Computed values

Formula	Symmetry	Theory	Remark	Formation energy [eV per atom]
Pd2SrB2	Fddd, orthorhombic	GGA-PBEsol	-	-0.2
AuAgK2Te2	C2/m, monoclinic	HSE	-	-0.7
TaSn2Se4Te2	P3m1, trigonal	PET-OMAD-S (machine-learned potential)	doubtful: it includes the strain energy of another functional's geometry	-0.2
Hf4C3O	R-3m, rhombohedral	HSE	-	-1.4
C2H6Cl5SeTa	Cmc2_1, orthorhombic	LDA	doubtful: it includes the strain energy of another functional's geometry	-0.7
PtHf3S4Te4	P2/m, monoclinic	LDA	doubtful: it includes the strain energy of another functional's geometry	-0.9
Ni3Pt2	I4/mmm, tetragonal	GGA-PBEsol	-	-0.1
NbPb2O4	I4/mmm, tetragonal	LDA	-	-2.1